1. neutral Pd atom interacting with a second neutral Pd atom in vacuum, most stable electronic state found, E = 0 for the dissociated atoms: scalar-relativistic CCSD(T) (remark: not checked against measurements) interatomic potential energy U(r) at r = 1.6 Å 13.27 eV, interatomic potential energy U(r) at r = 1.8 Å 4.385 eV, interatomic potential energy U(r) at r = 2 Å 0.943 eV, interatomic potential energy U(r) at r = 2.2 Å -0.354 eV, interatomic potential energy U(r) at r = 2.4 Å -0.742 eV
2. sodium–manganese neutral-atom pair in isolation, most stable electronic state found, E = 0 for the dissociated atoms: scalar-relativistic r2SCAN (remark: not checked against measurements) interatomic potential energy U(r) at r = 1 Å 55.27 eV, interatomic potential energy U(r) at r = 1.1 Å 36.07 eV, interatomic potential energy U(r) at r = 1.2 Å 23.76 eV, interatomic potential energy U(r) at r = 1.3 Å 15.92 eV, interatomic potential energy U(r) at r = 1.4 Å 10.93 eV, interatomic potential energy U(r) at r = 1.5 Å 7.600 eV
3. nitrogen–tungsten neutral-atom pair in isolation, most stable electronic state found, E = 0 for the dissociated atoms: scalar-relativistic r2SCAN (remark: not checked against measurements; lacks spin-orbit coupling, which matters here) interatomic potential energy U(r) at r = 1.4 Å -3.019 eV, interatomic potential energy U(r) at r = 1.5 Å -5.138 eV
4. chromium–cobalt neutral-atom pair in isolation, most stable electronic state found, E = 0 for the dissociated atoms: scalar-relativistic LDA (remark: not checked against measurements) interatomic potential energy U(r) at r = 1.8 Å -2.519 eV, interatomic potential energy U(r) at r = 2 Å -2.458 eV
5. krypton–osmium neutral-atom pair in isolation, most stable electronic state found, E = 0 for the dissociated atoms: scalar-relativistic CCSD(T) (remark: not checked against measurements; lacks spin-orbit coupling, which matters here) interatomic potential energy U(r) at r = 1.1 Å 144.4 eV, interatomic potential energy U(r) at r = 1.2 Å 92.85 eV, interatomic potential energy U(r) at r = 1.3 Å 60.44 eV, interatomic potential energy U(r) at r = 1.4 Å 39.72 eV, interatomic potential energy U(r) at r = 1.5 Å 26.31 eV, interatomic potential energy U(r) at r = 1.6 Å 17.58 eV
6. selenium–thallium neutral-atom pair in isolation, most stable electronic state found, E = 0 for the dissociated atoms: scalar-relativistic ωB97M-V (remark: not checked against measurements; lacks spin-orbit coupling, which matters here) interatomic potential energy U(r) at r = 1.1 Å 146.7 eV, interatomic potential energy U(r) at r = 1.2 Å 93.40 eV, interatomic potential energy U(r) at r = 1.3 Å 59.91 eV, interatomic potential energy U(r) at r = 1.4 Å 38.36 eV, interatomic potential energy U(r) at r = 1.5 Å 24.20 eV, interatomic potential energy U(r) at r = 1.6 Å 14.79 eV
7. niobium–platinum neutral-atom pair in isolation, most stable electronic state found, E = 0 for the dissociated atoms: scalar-relativistic r2SCAN (remark: not checked against measurements; lacks spin-orbit coupling, which matters here) interatomic potential energy U(r) at r = 1.1 Å 146.7 eV, interatomic potential energy U(r) at r = 1.2 Å 89.64 eV, interatomic potential energy U(r) at r = 1.3 Å 53.98 eV, interatomic potential energy U(r) at r = 1.4 Å 31.36 eV, interatomic potential energy U(r) at r = 1.5 Å 17.14 eV, interatomic potential energy U(r) at r = 1.6 Å 8.221 eV
8. germanium–ruthenium neutral-atom pair in isolation, most stable electronic state found, E = 0 for the dissociated atoms: scalar-relativistic ωB97M-V (remark: not checked against measurements) interatomic potential energy U(r) at r = 0.7 Å 637.3 eV, interatomic potential energy U(r) at r = 0.8 Å 385.6 eV, interatomic potential energy U(r) at r = 0.9 Å 241.5 eV, interatomic potential energy U(r) at r = 1 Å 152.8 eV, interatomic potential energy U(r) at r = 1.1 Å 96.48 eV, interatomic potential energy U(r) at r = 1.2 Å 59.94 eV
9. chlorine–osmium neutral-atom pair in isolation, most stable electronic state found, E = 0 for the dissociated atoms: scalar-relativistic Hartree-Fock (remark: not checked against measurements) interatomic potential energy U(r) at r = 0.7 Å 579.9 eV, interatomic potential energy U(r) at r = 0.8 Å 353.3 eV, interatomic potential energy U(r) at r = 0.9 Å 217.2 eV
10. scandium–niobium neutral-atom pair in isolation, most stable electronic state found, E = 0 for the dissociated atoms: scalar-relativistic LDA (remark: not checked against measurements) interatomic potential energy U(r) at r = 0.6 Å 853.2 eV, interatomic potential energy U(r) at r = 0.7 Å 511.1 eV, interatomic potential energy U(r) at r = 0.8 Å 303.5 eV, interatomic potential energy U(r) at r = 0.9 Å 181.7 eV, interatomic potential energy U(r) at r = 1 Å 112.8 eV, interatomic potential energy U(r) at r = 1.1 Å 69.71 eV
11. hydrogen–iridium neutral-atom pair in isolation, most stable electronic state found, E = 0 for the dissociated atoms: scalar-relativistic r2SCAN (remark: not checked against measurements) interatomic potential energy U(r) at r = 0.3 Å 513.2 eV, interatomic potential energy U(r) at r = 0.35 Å 353.1 eV, interatomic potential energy U(r) at r = 0.4 Å 250.0 eV
12. boron–oxygen neutral-atom pair in isolation, most stable electronic state found, E = 0 for the dissociated atoms: scalar-relativistic ωB97M-V (remark: not checked against measurements) interatomic potential energy U(r) at r = 0.6 Å 67.30 eV, interatomic potential energy U(r) at r = 0.7 Å 30.58 eV, interatomic potential energy U(r) at r = 0.8 Å 10.36 eV, interatomic potential energy U(r) at r = 0.9 Å -0.337 eV, interatomic potential energy U(r) at r = 1 Å -5.625 eV